Computed values

Calculations on SiH2I2(ads) → SiH2I(ads) + I(ads) on C54 TiSi2(111) (Si termination, CH3 precoverage 10.3 nm⁻²) (slab area 1.36 × 10⁻¹⁴ cm² per cell) with harmonic transition-state theory on rev-vdW-DF2 (remark: this method missed its lab check on clean surfaces' barriers; the layer has a lower arrangement that the search missed; the surface itself rearranges; counts from the reactant's rearranged layer; may include a further rebuilding of the surface; the barrier may be too low, as DFT didn't follow the whole path) yield a log10 of the reactive sticking coefficient at 300 °C, neglecting site blocking by the layer of -14.6.
Calculations on the reaction AlClI2* → AlI2* + Cl* on Al/Co-terminated CoAl(110) precovered with 6.6 Cl per nm² (0.91 nm² cell) with harmonic transition-state theory on optB88-vdW//rev-vdW-DF2 (remark: the same calculation in rev-vdW-DF2 missed its lab check on clean surfaces' barriers; the program warned about an electronic state; the layer rearranges into a higher form than its reference, and a lower one may exist; any barrier to entering the layer is left out; no saddle was found on the path; may be too fast, as any rise to the separated fragments isn't counted) yield a log10 of the reactive sticking coefficient at 300 °C, neglecting site blocking by the layer of -1.9.
With harmonic transition-state theory on rev-vdW-DF2, we obtain for the reaction Rh(acac)3* → Rh(CH3C(O)CHC(CH2)O)(acac)2* + H* on Rh(211) predosed with 11.2 B per nm² (1.78 nm² cell, acac: acetylacetonate) (remark: this method missed its lab check on clean surfaces' barriers; may be too fast, as any rise to the separated fragments isn't counted) a log10 of the fraction of gas-phase collisions with the surface that lead to reaction at 300 °C of 0.0.
With harmonic transition-state theory on optB88-vdW//rev-vdW-DF2, we obtain for the reaction Ir(hfac)(CO)2* → Ir(CF3C(O)CC(CF3)O)(CO)2* + H* on Ir(111) precovered with 11.2 Al per nm² (1.61 nm² cell, hfac: hexafluoroacetylacetonate) (remark: the same calculation in rev-vdW-DF2 missed its lab check on clean surfaces' barriers; the surface itself rearranges; the layer rearranges into a higher form than its reference, and a lower one may exist; the search may have missed a lower arrangement of the layer; only an estimate, as no saddle converged; may be too fast, as any rise to the separated fragments isn't counted; further bonds break past the saddle) a log10 of the fraction of gas-phase collisions with the surface that lead to reaction at 300 °C of 0.0.
Calculations on the reaction Ru(acac)2(CO)2* → Ru(acac)(CO)2* + acac* on Ru(10-15) precovered with 5.9 NH per nm² (1.69 nm² cell, acac: acetylacetonate) with harmonic transition-state theory on RPBE//rev-vdW-DF2 (remark: the layer rearranges into a higher form than its reference, and a lower one may exist; the search may have missed a lower arrangement of the layer; DFT didn't follow the whole path; may be too fast, as any rise to the separated fragments isn't counted) yield a log10 of the reactive sticking coefficient at 300 °C, neglecting site blocking by the layer of -19.0.
With harmonic transition-state theory on r2SCAN+rVV10//rev-vdW-DF2, we obtain for SiH3N(CH3)2* → SiH2N(CH3)2* + H* on Ru/Si-terminated CsCl-type RuSi(110) with 12.3 F/nm² preadsorbed (slab area 0.97 × 10⁻¹⁴ cm² per cell) (remark: the same calculation in rev-vdW-DF2 missed its lab check on clean surfaces' barriers; the layer has a lower arrangement that the search missed; the surface itself rearranges; counts from the reactant's rearranged layer; may include a further rebuilding of the surface; any barrier to entering the layer is left out; may be too fast, as any rise to the separated fragments isn't counted) a log10 of the reactive sticking coefficient at 300 °C, neglecting site blocking by the layer of 0.0.
Calculations on *SiH4 → *SiH3 + *H on Mo(321) predosed with silicon to 5.4 atoms nm⁻² (slab area 1.11 × 10⁻¹⁴ cm² per cell) with harmonic transition-state theory on rev-vdW-DF2 (remark: this method missed its lab check on clean surfaces' barriers) yield a log10 of the fraction of gas-phase collisions with the surface that lead to reaction at 300 °C of 0.0.
With harmonic transition-state theory on rev-vdW-DF2, we obtain for the dissociation of adsorbed SiCl4 into adsorbed SiCl3 and adsorbed Cl on the Si-terminated (111) surface of NiSi2 precovered with 8.7 Cl per nm² (slab area 1.15 × 10⁻¹⁴ cm² per cell) (remark: this method missed its lab check on clean surfaces' barriers; the barrier may be too high, as the path starts above the reactants' lowest state; the surface itself rearranges; the layer rearranges into a higher form than its reference, and a lower one may exist; the barrier may be too low, as DFT didn't follow the whole path; may be too fast, as any rise to the separated fragments isn't counted) a log10 of the reactive sticking coefficient at 300 °C, neglecting site blocking by the layer of -26.2.